DFT results

* Bi2Fe2Ga2O9 (Pbam, orthorhombic): r2SCAN+U bulk modulus 95 GPa
* NaReBr6 (C2/m, monoclinic): r2SCAN+rVV10 ⟨q_Bader⟩(Na) 0.87 e, ⟨q_Bader⟩(Re) 1.58 e, ⟨q_Bader⟩(Br) -0.41 e